First-principles data

1. B in an interstitial site at the commensurate RuAl(110)/low-quartz SiO2(0001) interface with O termination on the SiO2 side, solute coverage 1 atom per 1.26 nm², 10:6 coincidence cell, 0° rotation, SiO2 strained 1.1% and -1%: RPBE (remark: not checked against measurements; an idealized interface, with no sites tried inside the SiO2; the partner has distorted; a lower, rearranged form isn't counted; the host has moments that may be an artifact; the interface was relaxed in a higher electronic state) segregation energy from an interstitial site in bulk RuAl (negative if bound) (most stable site) -1.14 eV